HSE06-D3(BJ)//r2SCAN+rVV10 gives the reaction N-[C6H12BO2]* + Hf(NMe2)4 → N-Hf(NMe2)3* + [C6H12BO2]NMe2 (Hf(NMe2)4 = tetrakis(dimethylamido)hafnium) at a full inhibitor layer of pinacolborane (bound by HBpin + H* → BC6H12O2* + H2; 1.7 per nm²), less one molecule per cell, on amorphous Si3N4 with surface densities of 4.3 NH2 and 4.3 NH per nm² (1.16 nm² supercell) (remark: not checked against measurements; crowded by its periodic images; its edge-sharing tetrahedra may be unusually reactive; one patch of a glass that a learned potential made; the slab has a lower form) an activation barrier (from the adsorbed state) of 2.54 eV.
transition-state theory on r2SCAN+rVV10 gives the reaction O-H* + MoO2Cl2 → O-MoO2Cl* + HCl at a full inhibitor layer of (dimethylamino)dimethyl(octyl)silane (bound by SiMe2(nOct)(NMe2) + H* → SiC10H23* + C2H7N; 2.7 per nm²), less one molecule per cell, on amorphous Al2O3 film surface with an areal OH density of 7.2/nm² (1.11 nm² supercell, gas pressure 10 Pa) (remark: not checked against measurements; from a constrained structure, not a true saddle; one patch of a glass that a learned potential made; the slab has a lower form; the top may be a constrained point on the way into the layer; with estimated vibrations) a log10 of the rate constant of the reaction from the adsorbed state in s⁻¹ (400 °C) of 10.7 and a log10 of the reaction probability per collision (400 °C) of -3.0.
RPBE//r2SCAN+rVV10 gives the reaction C5H7O2* + H2 → Hacac + H* at a full inhibitor layer of acetylacetone (enol) (bound by Hacac → C5H7O2* + H*; 2.6 per nm²) on clean TiSi2(001) with the C54 structure (1.57 nm² supercell) (remark: r2SCAN+rVV10 missed its lab check on layers' densities and losses; the slab has a lower form) a reaction energy (from the separated reactants to the separated products) of 0.98 eV.
optB88-vdW//r2SCAN+rVV10 predicts that the reaction RuCpEt(CO)2 → Ru(C5H5)Et(CO)* + CO* (RuCpEt(CO)2 = dicarbonyl(cyclopentadienyl)(ethyl)ruthenium) at a full inhibitor layer of butanethiol (bound by BuSH → C4H9S* + ½ H2; 5.6 per nm²), less one molecule per cell, on bare TiN(100) surface (1.78 nm² supercell) (remark: not checked against measurements; a higher saddle may lie on the way; a spectator ligand has slipped on or left its metal; an unconfirmed saddle; its electronic state is in doubt; the inhibitors move aside, over an unknown barrier; the reference layer relaxed to a lower form) has an activation barrier (from the adsorbed state) of 2.96 eV.
HSE06-D3(BJ)//r2SCAN+rVV10 predicts that the reaction Ge-H* + RuCp2 → Ge-Ru(C5H5)* + CpH (RuCp2 = bis(cyclopentadienyl)ruthenium) on H-terminated Si0.5Ge0.5(100)-(2×1) (one H per dimer atom) (1.22 nm² supercell) (remark: r2SCAN+rVV10 missed its lab check on barriers; one random arrangement of the alloy) has an activation barrier (from the adsorbed state) of 2.01 eV and a transition-state energy (relative to the separated reactants) of 1.30 eV.
ωB97M-V//r2SCAN+rVV10 gives the reaction O-H* + MoCl5 → O-MoCl4* + HCl on hexagonal-phase La2O3(0001) hydroxylated to 10.0 OH groups/nm² (1.20 nm² supercell) (remark: not checked against measurements; the slab has a lower form; the surface has many forms, and lower ones may exist) a reaction energy (from the separated reactants to the adsorbed products) of -3.27 eV, a reaction energy (from the separated reactants to the separated products) of -3.15 eV and a desorption energy of the gaseous product of 0.13 eV.
HSE06-D3(BJ)//r2SCAN+rVV10 predicts that the reaction Ru(chd)(CO)2* + H2 → Ru(chd)(CO)(H2)* + CO on amorphous HfO2 with 6.7 OH per nm², carrying the product of Ru(chd)(CO)3 → Ru(chd)(CO)2* + CO (1.19 nm² cell) (remark: not checked against measurements; one patch of a glass that a learned potential made) has an activation barrier (from the adsorbed state) of 1.54 eV, a transition-state energy (relative to the separated reactants) of 1.42 eV, a reaction energy (from the separated reactants to the adsorbed products) of 1.36 eV, a reaction energy (from the separated reactants to the separated products) of 1.49 eV and a desorption energy of the gaseous product of 0.12 eV.
r2SCAN+rVV10 predicts that the reaction O-H* + RuO4 → O-RuO3(OH)* on rutile SnO2(110), hydroxylated (terminal OH: 4.7 nm⁻², bridging OH: 4.7 nm⁻²) (1.29 nm² supercell) (remark: not checked against measurements; includes a surface proton's move; sensitive to the slab's thickness; the product is barely a minimum) has a reaction energy (from the separated reactants to the adsorbed products) of 0.50 eV.
transition-state theory on rev-vdW-DF2//r2SCAN+rVV10 predicts that dicobalt hexacarbonyl tert-butylacetylene adsorbed on a full inhibitor layer of (dimethylamino)trimethylsilane (bound by SiMe3(NMe2) → SiC5H14N* + ½ H2; 1.9 per nm²), less one molecule per cell, on bare (0001) face of ruthenium (1.57 nm² supercell) (remark: not checked against measurements; with estimated vibrations) has a Arrhenius activation energy of molecular desorption (250 °C) of 6.84 eV, a log10 of the rate constant of molecular desorption in s⁻¹ (150 °C) of -58.8, a log10 of the rate constant of molecular desorption in s⁻¹ (250 °C) of -43.2 and a log10 of the rate constant of molecular desorption in s⁻¹ (350 °C) of -32.7.
transition-state theory on r2SCAN+rVV10 gives the reaction Ta(NtBu)(NMe2)3 → Ta(NtBu)(NMe2)2* + NMe2* (Ta(NtBu)(NMe2)3 = (tert-butylimido)tris(dimethylamido)tantalum) at a full inhibitor layer of butanethiol (bound by BuSH → C4H9S* + ½ H2; 6.1 per nm²), less one molecule per cell, on bare (111) face of copper (1.48 nm² supercell, gas pressure 10 Pa) (remark: not checked against measurements; a surface atom is drawn up, over an unknown barrier; an inhibitor lifts off the surface, over an unknown barrier; an unconfirmed saddle; includes a rearrangement of the surface; the inhibitors move aside, over an unknown barrier; with estimated vibrations) a log10 of the prefactor of the reaction from the adsorbed state in s⁻¹ (250 °C) of 10.5 and a log10 of the rate constant of the reaction from the adsorbed state in s⁻¹ (250 °C) of -15.9.
HSE06-D3(BJ)//r2SCAN+rVV10 predicts that the reaction Mo(PhEt)2 → Mo(PhEt)* + PhEt (Mo(PhEt)2 = bis(ethylbenzene)molybdenum) on amorphous SiO2 with 4.1 Si-CH3 per nm² (1.45 nm² cell) (remark: not checked against measurements; may include the release of crowding strain; one patch of a glass that a learned potential made; the slab may have a lower form) has a reaction energy (from the separated reactants to the separated products) of 2.16 eV.
r2SCAN+rVV10 gives a full inhibitor layer of butanethiol (bound by BuSH → C4H9S* + ½ H2) on bare (111) face of rhodium (0.99 nm² slab cell, inhibitor loading 7.0 molecules/nm²) (remark: this method missed its lab check on layers' densities and losses) a mean reaction energy per molecule of -1.84 eV.
RPBE//r2SCAN+rVV10 predicts that bis(ethylbenzene)molybdenum adsorbed on bare (0001) face of cobalt (1.47 nm² supercell) (remark: not checked against measurements; a structure isn't fully relaxed; the adsorbed molecule has a nearly broken bond) has a molecular adsorption energy (negative if bound) of 1.40 eV.
transition-state theory on rev-vdW-DF2//r2SCAN+rVV10 (no better than guessing on published processes) predicts that the initial uptake of MoO2Cl2 with no inhibitor on Mo(110)-(2×1)-O (0.5 ML, threefold hollows) vs. amorphous HfO2 with 6.7 OH nm⁻² (precursor pressure at the surface 10 Pa) (remark: this method missed its lab check on sticking probabilities; first steps on ideal surfaces, not a film's selectivity; one patch of a glass that a learned potential made; this approach missed its lab check on selectivity; uptake on O-covered Mo may be too high) has a log10 of the uptake rate on O-covered Mo over that on HfO2 (250 °C) of 0.0 and a log10 of the uptake rate on O-covered Mo over that on HfO2 (400 °C) of -0.3.
transition-state theory on optB88-vdW//r2SCAN+rVV10 gives the reaction Mo(cht)(CO)3 → C10H7MoO3* + H* (by C-H scission; Mo(cht)(CO)3 = tricarbonyl(cycloheptatriene)molybdenum) at a full inhibitor layer of aniline (bound by aniline → C6H6N* + ½ H2; 2.7 per nm²) on bare (110) face of tungsten (1.48 nm² supercell, gas pressure 10 Pa) (remark: not checked against measurements; from a constrained structure, not a true saddle; with estimated vibrations) a log10 of the rate constant of the reaction from the adsorbed state in s⁻¹ (250 °C) of -1.8.
transition-state theory on r2SCAN+rVV10 predicts that bis(ethylcyclopentadienyl)ruthenium adsorbed on a full inhibitor layer of (dimethylamino)trimethylsilane (bound by SiMe3(NMe2) → SiC3H9* + C2H6N*; 1.1 per nm²), less one molecule per cell, on (2×1) oxygen-covered Mo(110) surface (½ ML in threefold sites) (1.82 nm² supercell) (remark: not checked against measurements; with estimated vibrations) has a Arrhenius activation energy of molecular desorption (250 °C) of 1.01 eV, a log10 of the prefactor of molecular desorption in s⁻¹ (250 °C) of 18.2, a log10 of the rate constant of molecular desorption in s⁻¹ (150 °C) of 6.2, a log10 of the rate constant of molecular desorption in s⁻¹ (250 °C) of 8.5 and a log10 of the rate constant of molecular desorption in s⁻¹ (350 °C) of 10.1.